DFT results

Compound, Space group, Functional, Mixing enthalpy with respect to R3m Ga₃AlP₃As and R3m In₃AlP₃As [meV per atom]
In₂GaAlP₃As, Cm, PBE, 21.25
InGa2AlP3As, Cm, PBE, 13.76